Compound & Symmetry & System & Theory & Remark & Result \\
\hline
monoclinic HfO$_{2}$($\bar{1}$11) ALD starting surface with 2.3 terminal hydroxyls and 2.3 bridging hydroxyls (OH) per nm² & - & reaction O-H* + Cu(hfac)(vtms) → O-Cu(vtms)* + Hhfac (first ligand exchange; vtms = vinyltrimethylsilane), in-plane supercell area 1.31 nm² & RPBE//r²SCAN+rVV10 & not checked against measurements & energy of reaction between isolated reactants and isolated products 1.43 eV; E$_{rxn}$ at the most stable site found (separated products vs. separated reactants) 0.66 eV; reaction energy from separated reactants to adsorbed products, before desorption 2.54 eV; energy cost of desorbing the gaseous product from the surface -1.11 eV \\
CdMg$_{3}$Te$_{4}$ & P$\bar{4}$3m, no. 215 & Au interstitial defect ($\mathrm{Au_{i}}$), chemically ordered alloy & HSE06 hybrid DFT & - & d$_{min}$(Au–Te), q = +1 2.74 Å \\
amorphous indium gallium zinc oxide with an atomic ratio of In:Ga:Zn = 1:4:1 & - & O atom (bonded to 3 Ga; 3.50 Å from the defect) at interstitial H (charge +1; as a hydroxyl; nearest metals Zn at 2.5 Å, Ga at 2.5 Å, Ga at 2.6 Å, Zn at 2.6 Å and Ga at 2.7 Å) & r2SCAN meta-GGA & not checked against measurements; a learned potential made the glass; without the cell's charged background, about 0.2 eV higher per unit of positive charge; with the core hole its sign may differ & O 1s binding energy shift without final-state effects, relative to the O average in the defect-free film 0.18 eV; defect-induced initial-state shift in the O 1s binding energy of the same atom 0.32 eV \\
amorphous indium gallium zinc oxide with an atomic ratio of In:Ga:Zn = 2:3:1 & - & O atom (neighbours Ga at 1.94 Å (which has 6 O), Ga at 1.97 Å (5 O), In at 2.06 Å (5 O); 2.81 Å from the defect) at an O vacancy (charge 0; the missing O was bonded to 2 In and 1 Ga; nearest metals In at 2.2 Å, In at 2.3 Å, Ga at 2.9 Å, In at 3.0 Å and Zn at 3.4 Å), broadening = 1 eV, energy calibrated to expt. ZnO peak & LAK with a full core hole on r²SCAN geometries & such values missed their lab check; a learned potential made the glass; it may ionize in a larger cell & photon energy at which the O K-edge absorption cross section first reaches 0.25 Mb 530.56 eV; intensity-weighted mean energy of the O K-edge absorption (528–548 eV) 538.81 eV; O K-edge XAS peak position (1st of 3 peaks) 531.2 eV; absorption peak position E$_{peak}$ at the O K edge (peak 2 of 3) 534.8 eV; E$_{peak}$ (O K-edge absorption, peak 3 of 3) 540.5 eV \\
bare bixbyite In2O3(111) & - & surface O atom (bonded to H and 3 In; 0.1 Å above the adsorbate-free surface's top heavy atom) beside reacted HF (split into F (on In) and H (on O)), coverage 0.56 per nm² & r²SCAN on r²SCAN+rVV10 geometries & other products may be lower & Q$_{Bader}$ of O (ground state) -1.32 e; O Bader charge (core-hole state, incl. hole charge) -0.84 e \\
bare β-Ga2O3(010) & - & ordered monolayer of the phosphonic acid C18H39O3P (R-PO(OH)2 → RPO3H* + H*, R = octadecyl, H* on a surface anion), 1.46 molecules per nm², 1 per cell & rev-vdW-DF2 & not checked against measurements; the uncoated surface has a lower, rebuilt form; protons moved, so the layer isn't quite the equation's product & monolayer formation energy per molecule from the uncoated substrate and the vapor (negative values favorable) -5.49 eV; grafting energy per unit area from the vapour onto the ungrafted surface (negative = favourable) -8.0 eV/nm² \\
MgO & Fm$\bar{3}$m, no. 225 & O-site N paired with Mg-site Sc (NO–ScMg), charge 0, C4v symmetry, local vibrational mode: the only one, mainly a stretch of Sc-N & HSE06 at r²SCAN's lattice & its lab check passed, but had no case like this & harmonic vibrational frequency 754 cm-1 \\
gaseous CoCp(PF3) & - & name: (cyclopentadienyl)(trifluorophosphine)cobalt & r²SCAN-D4//ωB97X-D3(BJ) & not checked against measurements; a ground state's spin is unsure & adiabatic ionization energy (AIE) 7.40 eV \\
Co replacing Ni at a (011) twin boundary in NiSi (MnP-type) & - & GB solute coverage = 1.51 atoms nm⁻² & r2SCAN meta-GGA & the solute's site lies off the boundary plane & nearest-neighbor Co-Si distance (shortest) 2.22 Å; nearest-neighbor Co-Ni distance (shortest) 2.60 Å; q$_{Bader}$(Co solute) -0.71 e; change in grain boundary normal expansion with respect to the clean boundary -0.03 Å \\
β-Si$_{3}$N$_{4}$ & - & Si-on-N antisite defect paired with Si-site Ti (SiN–TiSi), charge +2, Cs symmetry, local vibrational mode: the highest of 2, mainly a stretch of N-Si & PBEsol at r²SCAN's lattice & the ground state's spin is unsure; may lie within the host's longitudinal optical band & harmonic vibrational frequency 1126 cm-1 \\
SiH$_{3}$CH$_{3}$* → SiH$_{2}$CH$_{3}$* + H* on Si-terminated IrSi(011) (b < a < c) with 5.1 F nm⁻² preadsorbed & - & slab cell with a surface area of 1.57 nm² & r²SCAN+rVV10//rev-vdW-DF2 & not checked against measurements; it may split as it lands & ΔE$_{rxn}$ (species adsorbed separately) -1.96 eV \\
HCHO* → CH$_{2}$* + O* on ethylbenzene-precovered Mo(110) (1.7 molecules/nm²) & - & 1.75 nm² cell, PhEt: ethylbenzene & harmonic transition-state theory on r²SCAN+rVV10//rev-vdW-DF2 & the same calculation in rev-vdW-DF2 missed its lab check on clean surfaces' barriers; the search may have missed a lower arrangement of the layer; any barrier to entering the layer is left out & common logarithm of the reaction probability per surface collision from the gas phase at 300 °C, layer blocking not included 0.0 \\
adsorbate-free rutile-type GeO$_{2}$(110) & - & ordered monolayer of the thiol C10H5F17S (R-SH → RS* + H*, R = 1H,1H,2H,2H-perfluorodecyl, H* on a surface anion), molecular coverage 2.8 nm⁻², 1 per periodic cell & rev-vdW-DF2 & this kind of calculation missed its lab check; sensitive to the slab's thickness; such changes were mostly too negative & work function shift relative to the uncoated surface, from the vacuum potential step in the absence of band bending -0.75 eV \\
zinc blende ZnS with Ca on 8.33% of the cation sites & - & stress-free, one quasi-random Zn44Ca4S48 cell & r²SCAN+rVV10 & - & effective number of nearest neighbors of Zn 4.0; mean bond length around Zn 2.333 Å; effective number of nearest neighbors of Ca 4.0; mean bond length around Ca 2.642 Å; effective number of nearest neighbors of S 3.9; mean bond length around S 2.344 Å \\
Be/Ge co-doped zinc-blende AlN (25% Be and 25% Ge, as fractions of cation sites) & - & σ = 0, single SQS configuration, Al$_{24}$Be$_{12}$Ge$_{12}$N$_{48}$ & HSE06 on r²SCAN+rVV10 geometries & not checked against measurements & VBM position with the wurtzite VBM as zero, anion-aligned -0.22 eV; CBO with respect to the wurtzite phase (anion-aligned, positive if higher than in wurtzite) -0.55 eV \\
ZrHfO$_{4}$ & Pc, no. 7 & Hf-site Rh (RhHf), spin magnetic moments of 1 and 0 μB in charge states -2 and -3, respectively, metastable in charge state -2 & DD-r²SCAN & the host also self-traps holes; such values missed their lab check & E$_{em}$ for hole capture at q = -3 (vertical, if radiative) 2.93 eV; vertical photoionisation energy for hole release from charge state -2 5.33 eV \\
an O vacancy near the interface of amorphous SiO2 on monolayer MoS2 & - & 4.1 Å into the amorphous SiO2 from interface 1, at a site bonded to 2 Si & r²SCAN+rVV10 & one site in one model; a metastable level in HSE06; includes a wider rearrangement of the stack; the same calculation in HSE06 missed its lab check & CTL (+2/+1) referenced to the VBM of single-layer MoS$_{2}$ 0.61 eV \\
a single Zn adatom on Si(111), with one CH3 on each top Si atom & - & - & DFT (PBEsol) & the same calculation in r2SCAN+rVV10 missed its lab check on metal adatoms & adsorption energy from the free atom, in one structure with a surface group's bond to H opened 0.283 eV \\
A-type La$_{2}$O$_{3}$ & - & native O interstitial ($\mathrm{O_{i}}$), spin magnetic moments of 0 and 1 μB in charge states 0 and -1, respectively, metastable in charge state 0 & HSE06 hybrid DFT & a lower electronic state was found; one charge is never the lowest (negative U); one vibration describes it poorly; the host also self-traps holes; such barriers missed their lab check, and real ones can be far lower & height of the crossing point above the initial-state minimum in the configuration coordinate diagram, hole capture at q = -1 0.14 eV \\
SiMe3Cl adsorbed on α-quartz SiO2(0001) with 9.7 F per nm² & - & coverage 0.70 per nm², intact & r²SCAN+rVV10 & - & deformation energy of the substrate 0.02 eV; adsorbate contribution to the deformation energy 0.01 eV; interaction energy between the distorted adsorbate and distorted surface -0.36 eV; E$_{ads}$,nl (nonlocal dispersion part of the adsorption energy) -0.24 eV \\
the aqueous cleavage of the Si-Si bond of Si(SiH3)(OH)2-SiH3 (a cluster model of silicon) by water & - & 6 further explicit waters, in pure water, associative path & ωB97M-V/SMD//B3LYP-D4 & this method missed its lab check & electronic energy of the reactant complex relative to the isolated reactants -54.0 kJ mol⁻¹; TS1 electronic energy relative to infinitely separated reactants (Si-O bond forming, H transferring) 17.0 kJ mol⁻¹; first-intermediate (adduct) electronic energy relative to the free reactants 12.6 kJ mol⁻¹; relative electronic energy of TS2 (Si–Si scission, separated reactants = 0) 26.7 kJ mol⁻¹; INT2 electronic energy relative to infinitely separated reactants (bond broken, new substituent on the central atom) 4.0 kJ mol⁻¹; E$_{elec}$(TS3, H transfer) − ΣE_elec(isolated reactants) 16.6 kJ mol⁻¹ \\
N$_{2}$O adsorbed on monolayer WSe$_{2}$ (freestanding) & - & intact molecule, surface coverage 0.66 nm^-2 & ωB97M-V//r²SCAN+rVV10 & not checked against measurements & E$_{ad}$ (negative values indicate attraction to the surface) -0.20 eV \\
HfSiO$_{4}$ & I4$_{1}$/amd, no. 141 & Hf-site Y paired with Hf-site Y (YHf–YHf), most favourable atomic arrangement for each defect charge & HSEsol & the pair may not be bound; not checked against measurements & (−/2−) charge transition level above the VBM 0.75 eV; pressure coefficient of the (-1/-2) transition level relative to the valence band maximum 2 meV/GPa; pressure coefficient of E$_{C}$ − ε(-1/-2) 20 meV/GPa \\
TS for Al-N bond breaking by H2O in the AlCl2(H2O)-NHAl(OH)2(H2O) cluster model of AlN, in water & - & 3 further explicit waters, in pure water, hydrolysis; at this point: Al-N breaks and H transfer & ωB97M-V/SMD//B3LYP-D4 & - & Al-N WBO (bond to leaving group) 0.07; IAO net charge q(Al) of the central atom 1.22 e; IAO charge q(N) of the leaving atom -1.09 e \\
diamond (C) & - & substitutional S dopant paired with a native C interstitial ($\mathrm{S_{C}}$–$\mathrm{C_{i}}$), charge +1, spin 1/2, about C1 symmetry, nucleus: C with 3 C at 1.33 to 1.47 Å and 1 S at 1.73 Å, part of the defect, 1.33 Å from the atom with the most spin & r²SCAN on HSE06 geometries & in a test radical the isotropic part was over 25% off the all-electron value & ¹³C Fermi contact term a -24.7 MHz; dipolar part of the ¹³C hyperfine interaction, (A∥ − A$_{iso}$)/2 -2.57 MHz \\
Si$_{3}$H$_{8}$* → SiH$_{3}$SiH$_{2}$* + SiH$_{3}$* on Si-terminated NiSi$_{2}$(111) with 15.6 preadsorbed Si atoms/nm² & - & slab cell with a surface area of 1.15 nm² & harmonic transition-state theory on optB88-vdW//rev-vdW-DF2 & the same calculation in rev-vdW-DF2 missed its lab check on clean surfaces' barriers & decadic logarithm of the forward rate coefficient in s⁻¹ at 200 °C 0.1; decadic logarithm of the forward rate coefficient in s⁻¹ at 300 °C 2.2; decadic logarithm of the forward rate coefficient in s⁻¹ at 400 °C 3.6; common logarithm of the reaction probability per molecule striking the surface from the gas at 300 °C -9.7 \\
GaAs & F$\bar{4}$3m, no. 216 & As substituting for Ga at an undissociated screw dislocation, Burgers vector 1/2⟨110⟩, line along ⟨110⟩, core structure: glide set, reconstructed with a double period, one defect per 16.0 Å of line & r2SCAN meta-GGA & - & nearest-neighbour distance of As in the bulk, charge state +1 2.55 Å; net charge on the arsenic atom from Löwdin population analysis, for the bulk defect with total charge +1 0.22 e; Hirshfeld-projected atomic moment of arsenic in the bulk for defect charge +1 0.07 Bohr magnetons \\
indium zinc oxide (amorphous, 1 In per 2 Zn) & - & O atom (bonded to 2 In and 2 Zn; to 1 In and 3 Zn without the defect; 2.72 Å from the defect) at an O vacancy with one H 3.9 Å away (charge -1; as H on metal; the missing O was bonded to 1 In and 3 Zn; the metals nearest to the vacant site are In at 1.7 Å, Zn at 1.8 Å, In at 2.4 Å, In at 2.5 Å and Zn at 3.2 Å) & r2SCAN meta-GGA & not checked against measurements; a learned potential made the glass; it may ionize in a larger cell; metals trap two of the electrons, and in HSE06 such forms are almost never as stable as charge +1; includes a lasting rearrangement of the glass; without the cell's charged background, about 0.2 eV higher per unit of positive charge; with the core hole its sign may differ & O 1s binding energy shift without final-state effects, relative to the O average in the defect-free film -0.31 eV; defect-induced initial-state shift in the O 1s binding energy of the same atom -0.18 eV \\
C-type Y$_{2}$O$_{3}$ & - & Y-site Si (SiY), charge +2, spin 1/2, on the Y site with 6 O at a mean 2.28 Å, about C1 symmetry, nucleus: Y with 6 O at 2.21 to 2.53 Å, 2.34 Å from the atom with the most spin & HSE06 hybrid DFT & - & spin density integrated over the atom's Voronoi cell -0.006 electrons; integrated s spin density inside the atomic PAW sphere -0.001 electrons; N$_{p}$↑ − N$_{p}$↓ in the atom's PAW sphere -0.005 electrons; d-projected spin magnetization within the atom's PAW sphere -0.007 electrons \\
elementary step CCH$_{2}$NH$_{2}$* → CCHNH$_{2}$* + H* at the Co/Si-terminated (110) surface of CoSi$_{2}$ & - & - & harmonic transition-state theory on RPBE//rev-vdW-DF2 & - & decadic logarithm of the forward rate coefficient in s⁻¹ at 200 °C 5.4; decadic logarithm of the forward rate coefficient in s⁻¹ at 300 °C 6.9; decadic logarithm of the forward rate coefficient in s⁻¹ at 400 °C 7.9; log10 of the reverse rate constant in s⁻¹ at 300 °C, per site at unit coverages 5.2 \\
Nb & Im$\bar{3}$m, no. 229 & substitutional Pd dopant (PdNb) & PBEsol on r²SCAN geometries & not checked against measurements & solution energy of Pd relative to bulk Pd -0.90 eV \\
4H-SiC & - & Si-site vanadium paired with a H interstitial defect, 4H polytype, charge state -2, S = 1, at the quasi-cubic Si site, approximately Cs symmetry & r²SCAN on HSE06 geometries & - & integrated spin density summed over all C sites 0.04 electrons; integrated spin density summed over all H sites 0.06 electrons; integrated spin density summed over all Si sites 0.14 electrons; integrated spin density summed over all V sites 1.76 electrons \\